Calculated properties

r²SCANh gives GeNb₂O₅S in Cc, monoclinic a magnetic moment of 0.00 μB per atom. r²SCAN+U gives MoO(OH) in P2₁/m, monoclinic a maximum on-site magnetic moment of 1.75 Bohr magnetons and a μ0M of 0.00 T. r²SCAN, of the electrons alone, at long wavelengths gives AcAl2N3 in Cmc21 a birefringence of 0.120 and a refr. index of 2.383. r²SCAN+rVV10 gives the (101) surface of CsDy3Se5 in Pnma a γ_surf of 0.49 J/m². HSE06 hybrid DFT predicts that Nd2(XeF2)5(AsF6)6 in C2/m (remark: 4f levels left out) has a calculated band gap of 4.83 eV. r²SCAN+rVV10 predicts that WMoSe2S2 in Pm has a V/N of 19.3 Å³/atom. r2SCAN meta-GGA predicts that Sc₂VMoC₄ in P6̄m2, hexagonal has a bulk modulus of 230 GPa. r2SCAN meta-GGA predicts that SrCaZr₂O₆ in Pmc2₁, orthorhombic has a crystal density of 5.03 g/cm^3, an E_hull (compound itself excluded from the hull) of 9 meV/atom and a cohesive energy of the solid of 6.81 eV per atom. r²SCAN+rVV10 predicts that the (010) surface of niobium(IV) oxide in P2₁/c, monoclinic has a workfunction of 4.70 eV. r2SCAN meta-GGA predicts that PaC in Fm-3m has a magnetic moment of 0.00 μB per atom. r²SCAN+rVV10 predicts that rocksalt mercury(II) selenide in Fm3̄m, cubic has a crystal density of 10.02 g/cm^3, a cohesive energy of the solid of 1.86 eV per atom and a total DOS at the Fermi energy of 0.57 per eV per atom. Measurements on HgSe (F-43m) find a cohesive energy of 344 kJ/mol (heats of formation). Measurements on HgSe (cubic, F-43m) find a density of 8.21 g/cm³ (298 K). r²SCANh predicts that GeWO₄ in Cmmm, orthorhombic has a magnetic moment of 0.00 μB per atom.